Simulation summary

crystal; symmetry; system; functional; remark; result
Sn2SbO6; C2/c; -; r2SCAN+rVV10; -; enthalpy of formation -1.7 eV atom⁻¹
NiCoMnMo4B7N7S8Cl6; P-3; -; r2SCAN+rVV10; the magnetic order is undecided; net spin moment 0.0 Bohr magnetons per atom
La2AlN3; Cmc21; no spin; r2SCAN meta-GGA; -; V/N 16 Å³ per atom
Ta2Fe3Cu; P6_3/mmc; -; r2SCAN meta-GGA; -; computed electronic band gap 0.0 eV
Co3AuO6; C2/m; -; HSE06 hybrid DFT; -; "computed minimum direct band gap 2.41 eV; density 7.40 g/cm3"
Ti2VCoZnSi; Pc; -; r2SCAN meta-GGA; the magnetic order is undecided; "highest magnetic moment on any atom 0.70 μ_B; μ0M 0.16 T; Fermi-level spin polarization magnitude 3 %"
IrOs2O6; P4_2/mnm; -; r2SCAN meta-GGA; the magnetic order is undecided; "highest magnetic moment on any atom 0.29 μ_B; μ0M 0.00 T; Fermi-level spin polarization magnitude 0.00 %; energy advantage of parallel spin alignment over the best alternative arrangement -4 meV per magnetic atom"
TcAg2Zn; P-3m1; -; r2SCAN meta-GGA; -; V/N 16 Å³ per atom
Zr4PtSi4; C2/m; -; r2SCAN meta-GGA; -; "minimum over directions of the r2SCAN phonon-limited resistivity ρ at 300 K 30.57 μΩ cm; ratio of the largest to the smallest principal resistivity calculated with r2SCAN 1.87; phonon contribution to the resistivity at 77 K (Ziman formula, r2SCAN meta-GGA) 5.24 μΩ cm; temperature coefficient of resistivity (TCR) due to electron-phonon scattering at 300 K, calculated with r2SCAN 0.387 % per K; r2SCAN Drude scattering time τ at 300 K 11.3 fs; intraband plasma energy at the r2SCAN level 3.23 eV"
Mn3Al4Si2; C2; -; r2SCAN meta-GGA; -; "G 85 GPa; modulus of elasticity 194 GPa"
Pb3Se4; Pm-3m; -; r2SCAN+rVV10; -; net spin moment 0.0 Bohr magnetons per atom
Th2TeS; P6_3/mmc; compare: mixture; LDA against the same mixture relaxed again; -; LDA decomposition energy (compound minus competing-phase mixture) 41 meV/atom